Calculated properties

TeBiCl in P3m1 by r2SCAN+D3(BJ) → volume 33.0 Å3/atom
LaIrSn2 in Cmcm by optB88-vdW → computed VBM–CBM gap 0.00 eV
C12H14N4O6Hg in P-1 by rev-vdW-DF2 (remark: doubtful: it includes the strain energy of another functional's geometry) → enthalpy of formation -0.36 eV/atom
LaPtAlGe in Cmcm, uniaxially strained by -2% along [010] by TM → electronic DOS in a window of about ±0.2 eV centered on the Fermi energy 0.610 states/eV per atom
CoCu in P-3m1 by GGA-PBEsol → electronic DOS in a window of about ±0.2 eV centered on the Fermi energy 0.752 states/eV per atom, DOS spin polarization near EF -57.02 %, Voigt–Reuss–Hill shear modulus 82.07 GPa, Hill Young's modulus EH 216.3 GPa, C11 349.1 GPa, C12 149.6 GPa
TaPt2Cu in P4/mmm by DFT-LDA → electronic DOS in a window of about ±0.2 eV centered on the Fermi energy 0.575 states/eV per atom, Fermi-surface average of vF 5.106 10⁵ m/s
Ge3TeSeS4, sheet by HSE06@PBE (remark: doubtful) → conduction band minimum below the vacuum level 5.35 eV
Co6Ni2SiGe3 in P3m1 by DFT-LDA → electronic DOS in a window of about ±0.4 eV centered on the Fermi energy 0.988 states/eV per atom, maximum local spin moment 0.001 μB